When Ag₄Mg₂EuSr₅ in I4/mmm, #139 is calculated with HSE06, the density of states within about 0.4 eV of the Fermi energy is 0.695 states/eV per atom, the spin polarization P close to the Fermi level is 2.08 % and the maximum site-projected spin moment is 7.079 μ_B.